First-principles data

amorphous gallium zinc oxide with an atomic Ga:Zn ratio of 1:5, Zn atom (bonded to 4 O; 2.81 Å from the defect) at an O vacancy with one H 2.1 Å away (charge -1; as H on metal; the missing O was bonded to 1 Ga and 2 Zn; the metals nearest to the vacant site are Ga at 1.4 Å, Zn at 1.7 Å, Zn at 1.7 Å, Zn at 2.9 Å and Ga at 3.2 Å) by HSE06 on r²SCAN geometries (remark: such values missed their lab check; a learned potential made the glass; metals trap two of the electrons, and in HSE06 such forms are almost never as stable as charge +1) => zinc-67 quadrupolar coupling C_Q 27.2 MHz
amorphous indium zinc oxide with an atomic In:Zn ratio of 1:2, Zn atom (bonded to 4 O; 2.43 Å from the defect) at interstitial H (charge -1; as a hydroxyl; nearest metals Zn at 2.4 Å, Zn at 2.4 Å, Zn at 2.4 Å, Zn at 2.4 Å and In at 2.5 Å) by LAK on r²SCAN geometries (remark: such values missed their lab check; a learned potential made the glass; it may ionize in a larger cell; metals trap two of the electrons, and in HSE06 such forms are almost never as stable as charge +1) => zinc-67 quadrupolar coupling C_Q 22.3 MHz